[r2SCAN+rVV10] Si52N56H16 model of Si-rich a-SiN:H with 13% hydrogen content, reaction Si-Si + H2O → Si-OH + H-Si of one molecule with one Si-Si bond, at one 2.5 Å bond picked as typical, with the attacked Si bonded to 3 N and 1 Si, and the leaving Si to 3 N and 1 Si at angles of 81°, 109° and 133° to the bond, in the product (remark: the glass is a bond-switching model; the attacked bond doesn't fully break): internuclear distance r(Si–Si), attacked atom to leaving atom = 2.93 angstrom, interatomic distance from the attacked Si center to the O of the reacting molecule = 1.70 angstrom, distance between the O of the molecule and the transferred H = 2.14 angstrom, Si(leaving)–H(transferred) distance = 1.52 angstrom
[r2SCAN+rVV10] hydrogenated a-SiC containing 42 atom % H (Si40C44H60 supercell), reaction Si-Si + H2O → Si-OH + H-Si of one molecule with one Si-Si bond, at one 2.41 Å bond picked as typical, with the attacked Si bonded to 3 C and 1 Si, and the leaving Si to 3 C and 1 Si at angles of 100°, 104° and 118° to the bond, with the molecule beside it, before it reacts (remark: the glass is a bond-switching model): internuclear distance r(Si–Si), attacked atom to leaving atom = 2.42 angstrom, interatomic distance from the attacked Si center to the O of the reacting molecule = 4.57 angstrom, distance between the O of the molecule and the transferred H = 0.97 angstrom, Si(leaving)–H(transferred) distance = 6.25 angstrom
[r2SCAN+rVV10] hydrogenated amorphous silicon (a-Si:H) containing 10% hydrogen (H12Si108 supercell), reaction Si-Si + H2O → Si-OH + H-Si of one molecule with one Si-Si bond, at one 2.45 Å bond picked for a low transition state, with the attacked Si bonded to 1 H and 3 Si, and the leaving Si to 4 Si at angles of 109°, 119° and 122° to the bond, in the product (remark: a learned potential made the glass): internuclear distance r(Si–Si), attacked atom to leaving atom = 3.99 angstrom, interatomic distance from the attacked Si center to the O of the reacting molecule = 1.67 angstrom, distance between the O of the molecule and the transferred H = 4.27 angstrom, Si(leaving)–H(transferred) distance = 1.49 angstrom